## cubic RhRuCrSi (F-43m, no. 216)
r2SCAN meta-GGA results
colour CIELAB (L*): 78
colour CIELAB (a*): 0.00
colour CIELAB (b*): 2
colour CIELAB (C*): 2

## tetragonal TiFe2Sr3O9 (P4/mmm, no. 123)
r2SCAN+U results
colour CIELAB (L*): 51
colour CIELAB (a*): 1
colour CIELAB (b*): -14
colour CIELAB (C*): 14